Computed values

Task: estimate the r2SCAN ΔSCF on r2SCAN+rVV10 geometries result for a Ge atom (bonded to 4 Cl) of intact adsorbed GeCl4 on bare TiN(100) (coverage 0.86 per nm²) (remark: not checked against measurements; partly dissociated, with a bond stretched by over 18%; a 3p hole stands in for the 3d one).
Answer: XPS chemical shift of Ge 3d5/2 vs. Ge bonded to 4 Cl in GeCl4(g) (adsorbate-free surface work function added) -5.94 eV, Ge 3d5/2 binding-energy shift excluding final-state relaxation, with the pre-adsorption surface work function added (reference: Ge bonded to 4 Cl in gas-phase GeCl4) -3.10 eV and final-state (FS) term of the Ge 3d5/2 CLS (ref. Ge bound to 4 Cl in GeCl4 gas, adsorbate-free surface WF added) -2.84 eV